Computed values

According to r²SCAN, with faces that a learned potential relaxed and DFT didn't, Ir6NbTa in No. 225 has a formation energy of a 5 nm particle, from slabs that a learned potential relaxed and DFT didn't of -0.298 eV per atom.